First-principles data

TASK on r²SCAN geometries gives InAlP2 (space group P-4m2) with 12.5% of the In atoms replaced by Sn (1.4×10²¹ cm⁻³) (long-range-ordered alloy, regularly spaced neutral dopants, constrained to the pristine r2SCAN cell, no SO coupling) (remark: not checked against measurements; its carriers are neither clearly free nor bound) an energy of the conduction valley at 0.21 of the way from Γ to Z relative to the band edge (undoped host) of 0.108 eV, a change on doping in the energy of the conduction valley at 0.21 of the way from Γ to Z relative to the band edge of -0.042 eV and an energy of the conduction valley at R relative to the band edge (undoped host) of 0.102 eV.